DFT results

zinc-blende GaAs [F-43m], S on As's site next to interstitial H, charge +1, spin 1/2, about C3v symmetry, nucleus: As with 4 Ga at 2.42 to 2.46 Å, 3.64 Å from the atom with the most spin, mean of 3 alike; PBEsol on HSE06 geometries (remark: this charge is never the stable one; the isotropic part lacks core polarization; in a test radical the isotropic part was over 25% off the all-electron value); isotropic hyperfine coupling to arsenic-75: 11.3 MHz; axial hyperfine interaction parameter b for ⁷⁵As (where A∥ = a + 2b): 0.94 MHz